Simulation summary

bare TiN(100) slab, reaction Zr(NMe2)4 → C8H23N4Zr* + H* (by C-H scission, on the surface's metal atoms; Zr(NMe2)4 = tetrakis(dimethylamido)zirconium) at a full inhibitor layer of aniline (bound by aniline → C6H6N* + ½ H2; 4.5 per nm²), 1.78 nm² periodic slab, gas held at 10 Pa
functional: transition-state theory on rev-vdW-DF2//r2SCAN+rVV10
remark: not checked against measurements; a higher saddle may lie on the way; an unconfirmed saddle; with estimated vibrations
decadic logarithm of the reverse reaction rate constant, k in s⁻¹, at 250 °C: 6.9
log10 of the reactive sticking coefficient at 250 °C: -36.1